Computed values

Formula	Space group	System	Theory	Remark	Result
Zn₅SSe₂Te₂	I4̄m2	substitutional antimony impurity at the zinc site (Sb(Zn)) (next to 4 Te), substitution level 1/15	r2SCAN+D3(BJ)-ATM	-	calculated largest energy gap near the Fermi level 0.611 eV; calculated electronic gap between occupied and empty levels 0.167 eV
Mn3Ga4	R-3m	-	HISS	-	DOS within ~0.2 eV of EF 0.197 states/eV per atom; spin polarisation near the Fermi level 13.45 %; maximum local spin moment 3.878 Bohr magnetons
HfNb₄WC₄	P1̄	neutral carbon vacancy (V(C)) (next to 1 Hf, 3 Nb and 2 W), 30-atom cell, μi = μi(pure element)	r2SCAN+SOC	doubtful: it includes the strain energy of another functional's geometry	defect formation enthalpy ΔHf 1.19 eV
Pd₂AuSn₄	R3̄m	(101̄1) face, 11.2 Å thick layer	PET-OMat-S (machine-learned potential)	-	E_surf 0.53 J/m²
RbLiTeCl6	P312	neutral Rb interstitial, 27-atom cell	PBEsol	-	calculated largest energy gap near the Fermi level 2.556 eV; calculated electronic gap between occupied and empty levels 0.000 eV
Hf2TiGa2	P4/mbm	(100) surface, 3.5 Å film	PBEsol	-	DOS within ~0.2 eV of EF 1.329 states/eV per atom; spin polarisation near the Fermi level 1.54 %; maximum local spin moment 0.645 Bohr magnetons
W4Rh5Zn	P4/mmm	(110) surface, 3.9 Å film	HSE06	doubtful	electron work function 4.56 eV
Ni2Se3S	C2/m	sheet, 2 layers	MS0	-	calculated band gap 0.00 eV